DFT results

Compound, Case, Functional, Remark, Result
bare silicon (100) with p(2×2) dimer buckling, "one impact of a neutral 25 eV Xe atom, at normal incidence, lateral offsets 1.79 Å from Si at the top and 0.84 Å from Si 1.4 Å down from the top, surface at 0 K", DFT-r2SCAN, "not checked against measurements; a longer run might end differently; not converged with the k-mesh; one trajectory, not a mean", "net energy change of the relaxed slab plus any departed species at rest, relative to the pristine slab and the free projectile 5.27 eV"
monoclinic zirconium dioxide, "substitutional Ti on the Zr site, M_tot = 0 μ_B at q = 0, M_tot = 1 μ_B at q = -1", DFT-HSE06, "the host also self-traps holes; such barriers missed their lab check, and real ones can be far lower", "classical thermal barrier for hole capture from the 1D configuration-coordinate model, starting charge state -1 2.38 eV; activation barrier for capture of a hole at charge -1, Marcus model 1.74 eV"
a free-standing (100) film of 6 cation layers cut from polar orthorhombic (Pca21) ZrO2, "polar axis c, 1×2 cell, bare, doped with 1 Ta for Zr and 1 N for O per 51 Å² cell, dopants in the second cation layer", r²SCAN on r²SCAN+rVV10 geometries, not checked against measurements; the doped film is only metastable, ΔE_sol for host + monoclinic TaON → doped host + monoclinic ZrO2 0.340 eV per Ta; doping-induced change in the vacuum level difference (dopant-side surface minus opposite surface) -0.07 eV
solid Ti(C9H19O4Si2)2(OSiMe3)2 (C9H19O4Si2 has SMILES C[Si](C)(C)OC(=O)C=C([O-])O[Si](C)(C)C), "molecular solid, space group: C2/c, formula units per primitive cell: 2, packing: hypothetical, from the Zr analog", rev-vdW-DF2, this method missed its lab check on differences between like compounds; this functional's sublimation energies depend on the pseudopotentials, "sublimation energy excluding zero-point and thermal contributions 135.5 kJ mol⁻¹; enthalpy of sublimation at 298 K 131.5 kJ mol⁻¹; energy required to separate the crystal into isolated molecules frozen at their crystal geometry 162.8 kJ mol⁻¹; ΔE_relax (isolated molecule, crystal geometry → optimized geometry) -27.3 kJ mol⁻¹"
"initially bare Ir(111), after adsorbing 11.8 O per nm²", "removal of one surface atom as IrO3(g), 0.76 nm² cell", rev-vdW-DF2//r²SCAN+rVV10, "not checked against measurements; a rebuilt layer, which a real surface needn't reach; an upper bound", "E_rem, lowest value among the sites found, any ligands sourced from the surface 3.40 eV"
α-gallium(III) nitride, "Mn–Ca defect pair (Mn_{Ga}–Ca_{Ga}), ground-state structure at each charge state q", DFT-HSE06, not checked against measurements, "change in defect formation energy at -1.5% volumetric strain under hydrostatic deformation, charge state 0 184 meV; change in defect formation energy at +1.5% volumetric strain under hydrostatic deformation, charge state 0 -182 meV; strain-induced shift in formation energy under -2% in-plane biaxial strain on (001), charge state q = 0 488 meV; strain-induced shift in formation energy under +2% in-plane biaxial strain on (001), charge state q = 0 -540 meV; strain-induced shift in formation energy for the lowest-energy defect orientation, uniaxial stress along [100], -1% strain, q = 0 62 meV; strain-induced shift in formation energy for the lowest-energy defect orientation, uniaxial stress along [100], +1% strain, q = 0 -121 meV"
"hydroxylated monoclinic HfO2(-111), with 2.3 terminal OH and 2.3 bridging OH per nm²", "surface O atom (bonded to Hf, and to Ta of the adsorbate; accepting an H bond from O; level with the adsorbate-free surface's top heavy atom) beside the adsorbed product of the step O-Ta(NtBu)(NEt2)2* + H2O → O-Ta(NtBu)(NEt2)(OH)* + HNEt2 (earlier: Ta(NtBu)(NEt2)3 binds at O-H and loses NEt2 as HNEt2), coverage 0.76 per nm²", HSE06 ΔSCF on r²SCAN+rVV10 geometries, "its lab check passed, but had no case like this; the product may have lower forms", BE(O 1s) relative to E_vac of the surface prior to adsorption (single-line experimental calibration) 535.53 eV; ΔBE(O 1s) vs. the substrate peak 0.33 eV
amorphous phase of InGaZnO4 (3 K/ps quench), "O atom (bonded to 2 In, 1 Ga and 1 Zn; 3.85 Å from the defect) at an O vacancy with one H 2.4 Å away (charge -1; as H on metal; the missing O was bonded to 2 Ga and 1 Zn; the metals nearest to the vacant site are Zn at 1.4 Å, Ga at 1.4 Å, Ga at 2.0 Å, Zn at 3.4 Å and Zn at 3.7 Å)", DFT-r2SCAN, "such values missed their lab check; a learned potential made the glass; it may ionize in a larger cell; metals trap two of the electrons, and in HSE06 such forms are almost never as stable as charge +1", C_Q(¹⁷O) 1.75 MHz; ηQ 0.79
α-cristobalite SiO2(101) with 4.9 single silanols per nm², "band of the bend of OH bonded to In and Si (one mode per cell) at the reacting site after the step In-O-H* + HfCl4 → In-O-HfCl3* + HCl (earlier: InMe3 binds at O-H and loses Me as CH4, then H2O replaces the grafted group's Me with OH, releasing CH4 (twice)), 1.6 nm² cell", rev-vdW-DF2, not checked against measurements; the product may have lower forms, out-of-plane IR intensity per cell 49 km/mol
loss of H⁺ from [Pt(C2H8N2)(H2O)2]²⁺ to form [Pt(C2H8N2)(OH)(H2O)]⁺ in aqueous solution, "ligand, in any protonation state: ethylenediamine", ωB97M-V/SMD//B3LYP-D4 with no outer waters and a literature proton hydration energy, this method missed its lab check; the method's mean absolute error on like measurements is 4.1 log units, acid dissociation exponent at 25 °C 1.8; ΔrG° at 25 °C 10.2 kJ mol⁻¹
amorphous Ru30Al45C25, "melt-quenched, atoms at rest", r²SCAN + Kubo-Greenwood on PBEsol geometries, "this method missed its lab check on glasses; the true value may be far higher, owing to localization; some light atoms bonded to each other; not fully relaxed; a learned potential made the glass", residual resistivity 401 μΩ cm
surface reaction SiH3N(C(CH3)(NCH(CH3)2))(CH(CH3)2)(ads) → iPr-amd(ads) + SiH3(ads) on Cu(111), "iPr-amd: N,N'-diisopropylacetamidinate", harmonic transition-state theory on rev-vdW-DF2, "this method missed its lab check on barriers; a lower, chelated state may have been missed", log10 of the forward rate coefficient in s⁻¹ at 200 °C 7.5; log10 of the forward rate coefficient in s⁻¹ at 300 °C 8.4; log10 of the forward rate coefficient in s⁻¹ at 400 °C 9.0
bixbyite indium(III) oxide, "O–Ti defect pair (O_{i}–Ti_{In}), charge -1, C1 symmetry, local vibrational mode: the 4th highest of 4, mostly of atoms other than the defect's O", DFT-r2SCAN, may lie within the host's longitudinal optical band, "fraction of the mode's kinetic energy on one O atom 2.48 Å from the defect O atom 0.26; modal KE fraction (nearby O, higher value of 2) 0.12; fraction of the mode's kinetic energy on one O atom 2.44 Å from the defect O atom 0.10; mode kinetic energy fraction on the defect O 0.10; fractional contribution of a nearby oxygen atom to the kinetic energy of the mode (lesser of 2 such contributions) 0.08; kinetic energy fraction of the mode localized on a Ti neighbor at 1.79 Å from the defect O 0.04"
initially clean Al(110) with 17.8 F atoms added per nm², "recoil ejection of F from the surface, F recoil perpendicular to and away from the surface, outermost site, 2 F–Al surface bonds, cell area 0.90 nm², 0 K", r²SCAN molecular dynamics, not checked against measurements, "outward kinetic energy of escaped fluorine (estimated, 11.46 eV recoil) 2.11 eV"
"bare (010) surface of NiSi (space group Pnma, b < a and b < c)", "I atom (bonded to Si, and to Ni of the surface) of intact adsorbed SiI4, surface coverage 0.89 nm⁻²", r²SCAN ΔSCF on r²SCAN+rVV10 geometries, "its lab check passed, but had no case like this; the thin slab distorts; the surface is metastable, as it has a lower form; partly dissociated, with a bond stretched by over 18%; at best metastable, as a reacted form is lower", "I 3d5/2 BE (vs. EF, one-point calibration to experiment) 619.59 eV"
a regular Si-Si bond with added Cl near the interface of nitrided SiO2 on Si(001), 1.2 Å into the Si from interface 1, HISS, one site in one model; a metastable level in HSE06; the defect moves or rebonds away from this site; the same calculation in HSE06 missed its lab check, "ε(+1/0) − E_VBM, Si 1.01 eV; ε(0/-1) − E_VBM, Si 0.47 eV"
zinc-blende cadmium telluride, "substitutional Os on the Cd site, M_tot = 0 μ_B at q = +2, M_tot = 1 μ_B at q = +1", HISS, -, mass-weighted displacement ΔQ between charge states +2 and +1 5.46 amu^½ Å; largest atomic displacement between the +2 and +1 charge states 0.18 Å
fluorine–oxygen-vacancy complex in the vicinity of the Si(001)–HfO2 interface, "2.7 Å into the amorphous HfO2 from interface 1, the upper (001) face of silicon against HfO2", HISS, one site in one model; a nearby site is lower; a lower state of another sort isn't counted; not checked against measurements, "binding energy with respect to atomic F (positive = exothermic binding), q = +1 → +1 6.96 eV"
Cl at the coincidence interface of Ru(0001) with N-terminated wurtzite AlN(000-1), "one solute atom per 0.76 nm², matched at 4:3 surface cells, rotated by 30°, AlN strained by 0.5% and 0.5%", DFT-r2SCAN, "this method missed its lab check; an idealized interface, with no sites tried inside the AlN; includes a transfer of charge that parted faces wouldn't have", "Rice-Wang strengthening energy per solute atom (positive = strengthening, negative = embrittling), solute remaining on the AlN surface -2.85 eV; W_sep(segregated) − W_sep(clean) per unit area, solute on the AlN fracture surface -0.60 J/m2"
"ZnO:Ti (P6_3mc, N_Ti = 5.9×10²⁰ cm⁻³, substitutional on 1.39% of the Zn sublattice)", "periodic charge-neutral doping, pristine r2SCAN lattice constants", DFT-r2SCAN, the same calculation in HSE06 missed its lab check, relative SOC correction to m_opt for the undoped host with rigid bands at the same electron concentration n 0.0 %
Si(CH3)3(OC(CH3)(CHC(CH3)(O))) adsorbed on the Pt(111) surface, -, optB88-vdW//rev-vdW-DF2, the same calculation in rev-vdW-DF2 missed its lab check on binding energies, harmonic free energy of adsorption at 10 Pa and 200 °C -0.34 eV; harmonic free energy of adsorption at 10 Pa and 300 °C -0.01 eV; harmonic free energy of adsorption at 10 Pa and 400 °C 0.31 eV
a-GaZnO (Ga:Zn = 1:1), "O atom (bonded to 3 Ga and 1 Zn; to 2 Ga and 1 Zn without the defect; 3.54 Å from the defect) at an O vacancy holding one H (charge -1; as H on metal; the missing O was bonded to 1 Ga and 3 Zn; nearest metals Zn at 1.7 Å, Zn at 1.9 Å, Ga at 2.2 Å, Zn at 2.6 Å and Ga at 3.2 Å)", DFT-r2SCAN, "not checked against measurements; a learned potential made the glass; metals trap two of the electrons; without the cell's charged background, about 0.2 eV higher per unit of positive charge; with the core hole its sign may differ", "ΔEB(O 1s, initial state) with respect to the pristine-film O average -0.83 eV; O 1s binding energy shift without final-state effects, relative to the same atom in the absence of the defect 0.01 eV"
the gas-phase dissociative electron attachment e⁻ + Co(CO)2(NO)(thf) → Co(CO)2(thf) + NO⁻, thf: tetrahydrofuran, ωB97M-V//ωB97X-D3(BJ), not checked against measurements; spin-contaminated, thermochemical onset at 0 K 1.61 eV
"monoclinic ZrO2, space group P21/c, with La on 12.5% and W on 6.25% of cation sites", "stress-free, Zr26La4W2O64 SQS supercell, one configuration", DFT (LDA), not checked against measurements; the monoclinic phase is strongly distorted, mean high-frequency relative permittivity 5.35
amorphous In-Zn oxide (In:Zn = 1:5), "O atom (bonded to 3 Zn; 3.07 Å from the defect) at interstitial H (charge +1; as a hydroxyl; nearest metals Zn at 2.4 Å, Zn at 2.4 Å, Zn at 2.5 Å, In at 2.7 Å and Zn at 2.7 Å)", LAK on r²SCAN geometries, such values missed their lab check; a learned potential made the glass, C_Q(¹⁷O) 2.49 MHz
decomposition of surface-bound CH2OH to surface-bound CHOH and hydrogen adatom on Rh(100), -, r²SCAN+rVV10//rev-vdW-DF2, the same calculation in rev-vdW-DF2 missed its lab check, reaction barrier measured from the adsorbed reactant 0.23 eV
F-terminated β-Ga2O3(010) (11.6 F/nm²), "reaction Ga(NH2)* + 2 F* → Ga vacancy + GaF2(NH2)(g) at a top Ga atom (originally bonded to 3 F and 2 O), surface area of 1.37 nm² per cell", r²SCAN+rVV10, "not checked against measurements; the surface is metastable, as it has a lower form", desorption energy of the volatile etch product 5.67 eV
a-InGaO (In:Ga = 1:2), "O atom (neighbours Ga at 1.91 Å (which has 5 O), Ga at 1.93 Å (4 O), In at 2.21 Å (6 O), In at 2.35 Å (5 O); 2.06 Å from the defect) at an O vacancy (charge +2; the missing O was bonded to 1 In and 2 Ga; nearest metals In at 1.9 Å, Ga at 2.0 Å, Ga at 2.1 Å, In at 3.3 Å and In at 3.4 Å), broadening width 1 eV, energies corrected to reproduce the experimental peak in ZnO", LAK with a full core hole on r²SCAN geometries, not checked against measurements; a learned potential made the glass; includes a lasting rearrangement of the glass, cross section at the 1st of 2 maxima in the O K-edge NEXAFS spectrum 1.28 Mb; absolute height of the 2nd of 2 peaks in the oxygen K-edge absorption spectrum 0.81 Mb
Fe_Hf defect in a free-standing 1T-HfSe2 monolayer, -, DFT-HSE06, -, equilibrium charge state at midgap -1 e; maximum stable defect charge q_max 0.00 e; most negative stable charge state -2 e
β-Si3N4(0001) with 6.0 NH2 and 6.0 NH per nm², "C atom (in a molecule with no bond to the surface; bonded to 2 H, N and C; one of 4 alike) of intact adsorbed Hf(NEtMe)4, coverage 0.67 per nm²", r²SCAN on r²SCAN+rVV10 geometries, -, "Bader atomic charge q(C) in the electronic ground state 0.42 e; Bader charge on C in the core-hole state, including the charge of the hole -0.72 e; increase in the adsorbate's Bader electron population with the core hole (an overestimate of the charge transfer) 0.06; max–min spread in initial-state C 1s chemical shifts among like atoms 0.14 eV"
perovskite (CaTiO3)_8 cell with Sc occupying 1 and Ta occupying 1 of the Ti positions, "most stable configuration found, fully relaxed, P1 symmetry, pseudocubic a ≤ b ≤ c, clamped single-domain values at 0 K", r²SCAN+rVV10 with PBEsol's Born charges and ε∞, "this method missed its lab check; functionals disagree on how polar it is; the cell is polar, so this may be a frozen ferroelectric's response; r2SCAN+rVV10 overestimates undoped CaTiO3's permittivity", "a-axis large-signal dielectric constant κ for a ±1 MV/cm field swing 130; induced polarization P_ind (1 MV/cm, E ∥ a, stiffer sense) 8.33 μC/cm²; energy storage density at 1 MV/cm along the a axis, in the stiffer sense 3.76 J/cm³; dielectric polarisation induced along a by a 1 MV cm⁻¹ field in the higher-permittivity sense 14.51 μC/cm²; dielectric energy density under 1 MV/cm applied in the more polarizable sense along a 5.44 J/cm³"
w-aluminum nitride, "H–Li defect pair (H_{i}–Li_{Al}), charge +1, spin 1, about Cs symmetry, nucleus: Al with 4 N at 1.87 to 1.90 Å, 1.9 Å from the atom with the most spin, mean of 4 alike", r²SCAN on HSE06 geometries, the ground state is unsure, ²⁷Al quadrupolar coupling constant 3.77 MHz; integrated spin magnetization in the atom's Voronoi volume -0.004 electrons